DFT (r2SCAN) run on NiPd7Cu2Ag2 in P1 (remark: doubtful: it includes the strain energy of another functional's geometry) finished: mixing energy relative to Pd4CuAg and Ni4CuAg in the C2/m structure = -8.004 meV per atom